Compound	Space group	Case	Method	Result
CuLiGe	P6̄m2	(112̄2) surface	r²SCAN	surface energy 0.75 J/m²
Ni₉CrGe₂	P4/mmm	-	r²SCAN	bulk modulus K 210 GPa